Simulation summary

Formula & System & Functional & Remark & Energy change on moving the atom from the sixth layer to the top layer [eV] & E_seg(6→2), negative = favourable [eV] & Total-energy difference E_3rd layer − E_6th layer [eV] & E_seg, 6th → 4th layer (negative if favorable) [eV] \\
\hline
clean InP(110) surface & neutral S atom on P's site, 1.47 nm² cell & rev-vdW-DF2//r2SCAN+rVV10 & r2SCAN+rVV10 missed its lab check; may include the trapping of the dopant's carrier & -0.74 & -0.31 & -0.11 & -0.08 \\
clean InP(110) surface & neutral Cd atom on In's site, 1.47 nm² cell & r2SCAN+rVV10 & this method missed its lab check & -0.34 & -0.01 & -0.04 & -0.01 \\
clean AlN(10-10) surface & neutral P atom on N's site, 1.23 nm² cell & r2SCAN+rVV10 & this method missed its lab check & -3.10 & -0.94 & -0.45 & -0.07 \\
clean InAs(110) surface & neutral Zn atom on In's site, 1.57 nm² cell & r2SCAN+rVV10 & this method missed its lab check & -0.06 & 0.10 & 0.00 & -0.01 \\
clean GaAs(110) surface & neutral B atom on Ga's site, 1.35 nm² cell & rev-vdW-DF2//r2SCAN+rVV10 & r2SCAN+rVV10 missed its lab check & 0.02 & -0.07 & -0.07 & -0.02 \\